- Pd at the Ru/TiN coincidence phase boundary, (0001) plane of Ru against the N-terminated (111) plane of TiN, one solute atom per 1.01 nm², matched at 16:13 surface cells, rotated by 13.9°, TiN strained by 0.3% and 0.3%: DFT (r2SCAN) (remark: not checked against measurements; an idealized interface, with no sites tried inside the TiN) E_seg at the most favorable segregation site, relative to a substitutional site in bulk Ru (negative if bound) -0.36 eV
- Sn at the (11-24)[1-100] symmetric tilt grain boundary in hcp Ru, substituting on the most compressed Ru site, one solute atom per 0.65 nm²: DFT (r2SCAN) (remark: this method missed its lab check) dopant or impurity segregation energy, bulk Ru substitutional site as zero (negative if trapped) -0.03 eV